zinc oxide (ZnO) [P63mc], wurtzite, uniaxial tension along [10-10], all other stress components relaxed by DFT-r2SCAN => ΔV/V_0 at 1% tensile strain 0.3 %, ΔV/V_0 at 2.5% tensile strain 0.6 %, ΔV/V_0 at 5% tensile strain 1.1 %, ΔV/V_0 at 7.5% tensile strain 1.5 %, ΔV/V_0 at 10% tensile strain 1.8 %, ΔV/V_0 at 12.5% tensile strain 1.8 %
the reaction SiH2SiH2* → 2 SiH2* on Co/Si-terminated CoSi(100) by RPBE//rev-vdW-DF2 (remark: the saddle has no imaginary mode on a rigid slab) => activation barrier relative to the adsorbed reactant 0.62 eV